Computed values

At the HSE06 level, an interstitial nitrogen atom in α-alumina in No. 167 (charge +2, spin 1/2, about C1 symmetry, nucleus: Al with 6 O at 1.84 to 2.03 Å, 2.6 Å from the atom with the most spin) (remark: a lower, rearranged state exists; the isotropic part lacks core polarization) shows a principal ²⁷Al hyperfine coupling of smallest magnitude of 15.8 MHz, a principal ²⁷Al hyperfine coupling of second-largest magnitude of 16.1 MHz and a largest-magnitude principal value of the ²⁷Al hyperfine tensor of 21.3 MHz.
According to HSE06, arsenic at the aluminum position in w-aluminum nitride (charge -1, spin 1/2, about Cs symmetry, nucleus: Al with 4 N at 1.87 to 1.88 Å, 3.2 Å from the atom with the most spin, mean of 2 alike) (remark: this charge is never the stable one; the isotropic part lacks core polarization) has a principal ²⁷Al hyperfine coupling of smallest magnitude of 4.56 MHz, a principal ²⁷Al hyperfine coupling of second-largest magnitude of 4.80 MHz and a largest-magnitude principal value of the ²⁷Al hyperfine tensor of 6.44 MHz.